With DFT (LDA), we obtain for Pca21 ZrO2 with N replacing 1.56% of the anions and F replacing 1.56% of the anions (Zr32O62NF cell relaxed to zero stress, spatially uniform P reversal passing through the tetragonal configuration) (remark: the same calculation in r2SCAN+rVV10 missed its lab check; real films switch at far lower fields) a forward-switching intrinsic Ec, from the steepest gradient of the energy–polarization path of 11.0 MV/cm and a homogeneous-switching coercive field from the path's steepest slope, backward of 10.4 MV/cm.
With r2SCAN+rVV10, we obtain for wurtzite AlN carrying Si on the cation sublattice at 2.08% site occupancy and C on the anion sublattice at 2.08% site occupancy (stress-free, single Al47SiCN47 special quasirandom structure, collective polarization reversal through the hexagonal-BN-like intermediate) (remark: this method missed its lab check; real films switch at far lower fields) a forward-switching intrinsic Ec, from the steepest gradient of the energy–polarization path of 32.0 MV/cm and a homogeneous-switching coercive field from the path's steepest slope, backward of 32.0 MV/cm.
Calculations on Sc,F-codoped polar orthorhombic Hf0.5Zr0.5O2 (Pca2₁) with Sc on 3.12% of cation sites and F on 1.56% of anion sites (zero external stress, single Zr16Hf15ScO63F SQS cell, concerted ferroelectric switching by O migration across the cation layers via Pbcm) with r2SCAN+rVV10 (remark: this method missed its lab check; real films switch at far lower fields) yield a forward-switching intrinsic Ec, from the steepest gradient of the energy–polarization path of 15.2 MV/cm and a homogeneous-switching coercive field from the path's steepest slope, backward of 15.2 MV/cm.
Calculations on ZrO2, polar orthorhombic phase (Pca21) (-3% biaxially strained (101) film, homogeneous polarization reversal, O ions traversing the metal planes, Pbcm path) with DFT-PBEsol (remark: the same calculation in r2SCAN+rVV10 missed its lab check; real films switch at far lower fields) yield a forward-switching intrinsic Ec, from the steepest gradient of the energy–polarization path of 11.5 MV/cm and a homogeneous-switching coercive field from the path's steepest slope, backward of 11.5 MV/cm.